Simulation summary

1. CdSb (cadmium antimonide) [Pbca, orthorhombic]: r2SCAN+rVV10 slope of E_g versus pressure 6.1 meV/GPa, calculated dE_g/d ln V -0.30 eV, calculated direct-gap volume deformation potential a_V -1.73 eV, B 49.4 GPa
2. Ni2RhSb [I-4m2]: r2SCAN meta-GGA absorptive part of the interband relative permittivity at 3 eV 9.4, absorptive part of the interband relative permittivity at 5 eV 8.0
3. CsTcF6 [R-3m, rhombohedral]: r2SCAN meta-GGA opposite-spin valence band edge below the VBM 2.65 eV, width of the fully spin-polarized energy window above the CBM 0.93 eV
4. Na3U2PuN6 [C2/m]: HSE06 hybrid DFT calculated direct gap E_g^dir 2.04 eV
5. SmRu2 [Fd-3m, cubic]: r2SCAN meta-GGA Sm 5d contribution to N(E_F) in states per eV per Sm atom 0.24, Ru 4d contribution to N(E_F) in states per eV per Ru atom 1.13
6. LaBr2F [P63/mmc]: r2SCAN meta-GGA r2SCAN band gap before spin-orbit correction 4.10 eV
7. Ag2SeO3 (silver selenite) [P21/c, monoclinic]: r2SCAN meta-GGA slope of E_g versus pressure 1.8 meV/GPa, calculated dE_g/d ln V -0.08 eV, calculated direct-gap volume deformation potential a_V -0.44 eV, B 44.6 GPa
8. Y2Zn3Ga4Al [P-4m2, tetragonal]: r2SCAN meta-GGA number of electrons in occupied 4d states per Y atom 2.3, centre of gravity of the occupied Y 4d states with respect to the Fermi energy -2.64 eV, number of electrons in occupied 3d states per Zn atom 9.9, centre of gravity of the occupied Zn 3d states with respect to the Fermi energy -8.09 eV, number of electrons in occupied 4s states per Ga atom 1.2, centre of gravity of the occupied Ga 4s states with respect to the Fermi energy -7.21 eV